Computed values

Task: estimate the LDA result for Mn substituting for Nb in NbW3Mo2C3 [P3m1] (1 in 4) (remark: doubtful: it includes the strain energy of another functional's geometry).
Answer: substitutional energy 1.25 eV